ordered BaS0.5Te0.5 (space group P4/mmm); r2SCAN; density: 4.631 g/cm3; mean nearest-neighbour (NN) spacing: 3.388 Å; a-axis length: 4.792 Å; unit-cell edge length c: 6.782 Å; minimum distance from Ba to any other atom: 3.388 Å
ordered Cd0.25Hg0.25Zn0.5S (space group P3m1); Stillinger-Weber (force field); bulk modulus B_0: 83 GPa
ordered Cd0.4Zn0.6S0.2Se0.8 (space group R3m); r2SCAN; V/N: 24.4 Å3/atom
Ga1 Lu2 Te1 (space group R-3m); PBEsol; θ_D from the mean sound velocity: 213.5 K
ScTiZn (space group P4/nmm); HSE06; calculated energy gap: 0.00 eV
Ag2 Ge1 Mg1 Te4 (space group I-4); PET-MAD-S 1.6 (machine-learned potential); softest optical mode frequency at q = 0 (negative if unstable): 28.29 cm^-1
ordered Zn0.8Cd0.2S0.6Te0.4 (space group P1); PBEsol; longitudinal acoustic velocity (polycrystalline average): 4.330 km/s; transverse wave speed c_T in a polycrystalline solid: 2.251 km/s; θ_D from the mean sound velocity: 262.4 K
Ag5 Ba1 (space group P6/mmm); r2SCAN; near-Fermi-level density of states (DOS, window half-width ≈ 0.2 eV): 0.511 states/eV per atom; Drude plasma energy ħω_p averaged over directions: 5.186 eV; Drude plasma frequency for light polarized in the basal plane: 3.889 eV; Drude plasma frequency for light polarized along c: 7.103 eV; (ρλ)_avg over directions: 14.79 10⁻¹⁶ Ω m²; in-plane ρ_0 × λ (⊥ c): 22.84 10⁻¹⁶ Ω m²